Simulation summary

1. Hf6PdIn2 (space group P-62m): r2SCAN+SOC DOS within ~0.4 eV of EF 0.855 states/eV per atom